Calculated properties

## tetragonal YPt$_{3}$Ga$_{4}$ (P4/mmm)
DFT-r2SCAN results
stiffness matrix element C$_{11}$: 146 GPa
stiffness matrix element C$_{12}$: 118 GPa
stiffness matrix element C$_{13}$: 132 GPa
stiffness matrix element C$_{33}$: 176 GPa
stiffness matrix element C$_{44}$: 35.3 GPa
stiffness matrix element C$_{66}$: 28.0 GPa

## triclinic Li$_{3}$Cr$_{2}$O$_{5}$ (P$\bar{1}$)
r2SCAN+U results
net magnetic moment μ: 0.00 Bohr magnetons per atom

## triclinic Na$_{4}$WO$_{5}$ (P$\bar{1}$)
DFT-r2SCAN results
electron DOS effective mass: 8.5 m_0
effective DOS N$_{c}$ (T = 300 K): 6.2e+20 cm^-3
spacing of the two lowest CBs: 0.03 eV
valence-band hole effective mass: 23 m_0
m*$_{DOS}$,h: 19 m_0
effective density of states for holes at T = 300 K: 2.1e+21 cm^-3

## Y4Ni2Ge4Bi (C2/m)
DFT-r2SCAN results
ρλ figure of merit along the worst transport axis: 34.6 ×10⁻¹⁶ Ω m²